First-principles data

Crystal  Space group  Theory  Remark  Result
monoclinic CoMn3P4  Pm  DFT-r2SCAN  -  heat of formation -0.55 eV atom⁻¹
Li2WO4  I-42d  DFT-r2SCAN  -  theoretical density 4.95 g/cc; signed distance to the hull of all other phases (positive above) 18 meV atom⁻¹; cohesive energy 5.62 eV atom⁻¹
rhombohedral CaN  R-3m  DFT-r2SCAN  -  heat of formation -0.44 eV atom⁻¹
PbSb2O6-type CaSb2O6  P-31m  DFT-PBE  -  theoretical density 5.03 g/cc; signed distance to the hull of all other phases (positive above) -102 meV atom⁻¹; cohesive energy 4.74 eV atom⁻¹
tetragonal GdIrPt  P4122  DFT-r2SCAN  -  shear modulus of elasticity 81.2 GPa; Young modulus 213 GPa
triclinic C5H3N2Cl5  P1  DFT-r2SCAN  -  theoretical density 1.77 g/cc; signed distance to the hull of all other phases (positive above) 173 meV atom⁻¹; cohesive energy 4.19 eV atom⁻¹
orthorhombic Ca3F4Mn2N2  Immm  DFT-HSE06  -  volume per atom 13.9 Å^3/atom
rhombohedral B2O6SrTi  R-3  r2SCANh  -  theoretical minimum direct band gap 4.61 eV; theoretical density 3.76 g/cc; signed distance to the hull of all other phases (positive above) 10 meV atom⁻¹
cubic copper(III) fluoride (CuF3)  Pm-3m  DFT-r2SCAN  -  heat of formation -1.61 eV atom⁻¹
BaZnGe2Se6  P1  DFT-HSE06  -  theoretical bandgap 2.56 eV
rhombohedral CuF6In  R-3  DFT-r2SCAN  -  average binding energy of interstitial Li 4.96 eV atom⁻¹; volume expansion upon Li insertion 11.0 %; average Li insertion potential vs. Li metal 4.96 V; number of Li atoms inserted per formula unit 1; energy above competing phases after full Li insertion 49 meV atom⁻¹
rhombohedral Cm2NiRu3  R-3m  DFT-r2SCAN  -  theoretical density 13.67 g/cc; signed distance to the hull of all other phases (positive above) -4 meV atom⁻¹; cohesive energy 5.44 eV atom⁻¹; total DOS at the Fermi energy 0.89 per eV per atom
hexagonal Au2Gd  P6/mmm  DFT-r2SCAN  -  shear modulus of elasticity 16 GPa; Young modulus 44 GPa
trigonal AlBaHSi  P-3m1  DFT-r2SCAN  -  theoretical density 3.75 g/cc; signed distance to the hull of all other phases (positive above) 15 meV atom⁻¹; cohesive energy 3.69 eV atom⁻¹
orthorhombic O5PaTa  Pmma  DFT-r2SCAN  -  theoretical minimum direct band gap 2.53 eV
rhombohedral BaIPSr  R-3m  a fit to the RPA's screening (on r2SCAN's bands)  -  range-separation parameter μ 1.15 Å⁻¹
clinopyroxene CaMnO6Si2  -  r2SCAN+U+rVV10  -  magnetic moment per atom 0.00 μ_B/atom
monoclinic MgO5Ti3  Cm  DFT-r2SCAN  -  theoretical density 4.55 g/cc; signed distance to the hull of all other phases (positive above) 55 meV atom⁻¹; cohesive energy 6.32 eV atom⁻¹; total DOS at the Fermi energy 0.23 per eV per atom
LuAu3  Pmmn  DFT-r2SCAN  -  shear modulus of elasticity 35 GPa; Young modulus 95 GPa
tetragonal Br4MnMo  P-42c  r2SCAN+U+rVV10  -  theoretical density 4.23 g/cc; signed distance to the hull of all other phases (positive above) 163 meV atom⁻¹
rhombohedral InS2Ta  R3m  r2SCAN+rVV10  -  theoretical density 7.24 g/cc; cohesive energy 5.28 eV atom⁻¹; total DOS at the Fermi energy 0.375 per eV per atom
orthorhombic CaCd3O4  Cmmm  DFT-HSE06  -  theoretical minimum direct band gap 1.59 eV
Li2PbI4  I4/mmm  r2SCAN+rVV10  -  Pb-s weight at the VB edge 21 %
tetragonal B4Ir4Sm  P42/n  DFT-PBE  4f moments left out  magnetic moment per atom 0.00 μ_B/atom